First-principles data

Q: What does LAK on r2SCAN geometries give for an O atom (bonded to 3 In and 1 Zn; to 3 In without the defect; 3.69 Å from the defect) at an O vacancy holding one H (charge -1; as H on metal; the missing O was bonded to 1 In, 1 Ga and 2 Zn; nearest metals Zn at 1.6 Å, Zn at 1.9 Å, Ga at 2.2 Å, In at 2.6 Å and Ga at 3.0 Å) in amorphous InGaZnO4 generated with a cooling rate of 3 K/ps (remark: such values missed their lab check; a learned potential made the glass; metals trap two of the electrons, and in HSE06 such forms are almost never as stable as charge +1)?
A: The quadrupole coupling C_Q of ¹⁷O is 1.78 MHz.